| formula | symmetry | case | method | Bader charge of the C atom (defect charge +1) [e] | Bader charge of the C atom (defect charge 0) [e] | Bader charge of the C atom (defect charge -1) [e] |
|---|---|---|---|---|---|---|
| ordered AlSb0.75As0.25 | P-43m, No. 215 | substitutional C on the Al site (C(Al)), alloy with an ordered atomic arrangement | r2SCAN+rVV10 | -1.03 | -0.92 | -0.85 |